Calculated properties

compound	space group	method	absorption cross section per unit volume of a small sphere in water from 400 to 700 nm [μm²/μm³]	absorption cross section per unit volume of a small sphere in water from 700 to 1350 nm [μm²/μm³]
CaIn4	C2/m	DFT-r2SCAN	9.5	3.3